DFT results

| Compound | Case | Theory | Remark | Defect relaxation volume for q = 0 [Å3] |
|---|---|---|---|---|
| zinc(II) oxide (ZnO) | S_i, in the lowest form on its migration path | PBEsol | a rival form or path lies close; not checked against measurements | 17.2 |